Calculated properties

## CuBaSF (space group P4/nmm, no. 129)
the study of doping limits (r2SCAN, against HSE06's band edges) results
n-type doping limit below the conduction-band bottom: 1.86 eV
p-type doping limit above the valence-band top: -0.56 eV
higher doping limit: 1.86 eV

## Zn2ZrON2 (space group P63mc)
the study of doping limits (r2SCAN, against HSE06's band edges) results
n-type doping limit below the conduction-band bottom: 0.83 eV

## ZrGeTe₄ (space group Cmc2₁, no. 36)
the study of doping limits (r2SCAN+rVV10, against HSE06's band edges) results
n-type doping limit below the conduction-band bottom: -0.31 eV
p-type doping limit above the valence-band top: -0.62 eV

## tetragonal rutile SnO₂
the study of doping limits (r2SCAN, against HSE06's band edges) results
n-type doping limit below the conduction-band bottom: -2.52 eV
p-type doping limit above the valence-band top: 0.58 eV

## Ga₄CuLi₃Si₈O₂₄ (space group P1, no. 1)
the study of doping limits (r2SCAN, against HSE06's band edges) results
n-type doping limit below the conduction-band bottom: 3.58 eV

## ScBiO₃ (space group R3c, no. 161)
the study of doping limits (r2SCAN, against HSE06's band edges) results
n-type doping limit below the conduction-band bottom: 1.44 eV
p-type doping limit above the valence-band top: 1.17 eV

## BiRb₃O₃ (space group P2₁3, no. 198)
the study of doping limits (r2SCAN, against HSE06's band edges) results
n-type doping limit below the conduction-band bottom: 0.58 eV

## InSb₃Se₆ (space group P2₁/m, no. 11)
the study of doping limits (r2SCAN+rVV10, against HSE06's band edges) results
n-type doping limit below the conduction-band bottom: 0.24 eV
p-type doping limit above the valence-band top: -0.60 eV